Na₂TaNbO₆ in R3̄, No. 148 was studied in HSE06 hybrid DFT, where its calculated smallest direct gap equals 3.709 eV.
Al4Sb3P in P-43m was studied in PBE+D3, where its calculated smallest direct gap equals 0.998 eV.
MgZnIn₄O₈ in F4̄3m, No. 216 was studied in HSE06@PBE, where its calculated smallest direct gap equals 3.195 eV.
Ba₂SrHfTi₂O₉ in Cmmm, No. 65 was studied in GGA-PBE, where its calculated smallest direct gap equals 2.206 eV.